* S-decorated O vacancy near the interface of amorphous Al$_2$O$_3$ on amorphous InGaZnO$_4$, 6.4 angstroms inside the InGaZnO$_4$ (amorphous) from interface 1: HISS (remark: one site in one model; the glass itself may hold the carrier; its depth differs with its charge; the same calculation in HSE06 missed its lab check) thermodynamic charge-state transition energy (+2/0) measured from the valence band top of amorphous InGaZnO$_4$ 2.68 eV
* near-interfacial V_O in model 2 of an amorphous SiO$_2$/InGaZnO$_4$ bilayer, both layers amorphous, distance to interface 1 = 4.2 Å, in a-InGaZnO$_4$, Ga coordination number 3: HISS (remark: one site in one model; a metastable level in HSE06; the glass itself may hold the carrier; the same calculation in HSE06 missed its lab check) thermodynamic charge-state transition energy (+1/0) measured from the valence band top of amorphous InGaZnO$_4$ 2.86 eV
* V_O near the a-HfO$_2$/a-InGaZnO$_4$ interface, 6.3 angstroms inside the InGaZnO$_4$ (amorphous) from interface 1: HSE06 (remark: one site in one model; one charge is only metastable; the glass itself may hold the carrier; a nearby site is lower; a lower state of another sort isn't counted; a lower structure may be missing; this method missed its lab check) thermodynamic charge-state transition energy (+2/+1) measured from the valence band top of amorphous InGaZnO$_4$ 3.21 eV